Calculated properties

Calculations on YAlN2 (space group No. 156) (-2.4% (0001) biaxial strain) with DFT-PBEsol yield a strain perpendicular to the (0001) plane of 2.541 %.
When unstrained LiH (NaCl type, Fm-3m) is measured, a = 4.08 Å (298 K). When unstrained LiH (rock-salt, Fm-3m) is measured, the density is 0.77 g/cm³. With DFT-PBEsol, we obtain for LiH (space group No. 225) (+1.6% strain applied along the [111] axis) an a of 3.993 angstrom, a crystallographic density Dx of 0.830 g/cm3, a ⟨dNN⟩ of 1.996 angstrom, a distance from hydrogen to the closest atom in its first coordination shell of 1.996 angstrom, a distance from H to its farthest first-shell neighbor of 1.996 angstrom and a mean lateral strain ε_lat of -0.057 %.